Computed values

| crystal | system | functional | remark | quadrupole interaction constant C_Q of the ⁷¹Ga nucleus [MHz] | η_Q |
|---|---|---|---|---|---|
| amorphous oxide of Ga and Zn in the atomic ratio 2:1 | Ga atom (bonded to 4 O; 3.67 Å from the defect) at an O vacancy (charge +2; the missing O was bonded to 2 Ga and 1 Zn; nearest metals Zn at 2.2 Å, Ga at 2.9 Å, Ga at 3.4 Å, Ga at 3.4 Å and Zn at 3.4 Å) | r2SCAN meta-GGA | such values missed their lab check; a learned potential made the glass; includes a lasting rearrangement of the glass; the sign means little, as η is near 1 | 16.1 | 0.90 |